Calculated properties

In5AlAs6 (space group P1), Si substituting for As (site 4 of 6), 1 in 12 by LDA → calculated electronic gap between occupied and empty levels 0.000 eV
B1 lead monoselenide, (001) face, d_slab = 12.4 Å by PBE → valence band maximum below the vacuum level 4.53 eV
quartz (silicon(IV) oxide) (space group P3121), (0001) face, d_slab = 7.4 Å by PBE → ⟨dNN⟩ 1.601 angstrom, film thickness t from the outermost nuclear positions 6.689 angstrom, shortest interatomic distance 1.532 angstrom
As1 Hg2 I1 (space group R3m), (11-20) face, d_slab = 6.8 Å by PBE+D3 → calculated lowest direct band-gap energy E_dir 1.682 eV
SrZrO3 (space group Pnma), (100) surface, 8.8 Å film by HSE06 → calculated lowest direct band-gap energy E_dir 5.027 eV
C2 Nb1 Si1 (space group P3m1), Ga-on-Si substitution (site 2 of 4), 25% Ga doping by PBEsol (remark: doubtful) → lattice parameter c 21.86 angstrom, average bond length at the dopant site (4 nearest neighbors) 2.015 angstrom, relative change in volume per atom 2.430 %
In1 N2 Sc1 (space group I41/amd), (001) face, d_slab = 4.5 Å by LAK (remark: doubtful: it includes the strain energy of another functional's geometry) → specific surface energy 0.96 J/m2
GaSb, (100) film, about 11 Å thick, with P for the outermost Sb by rev-vdW-DF2 → work function 4.71 eV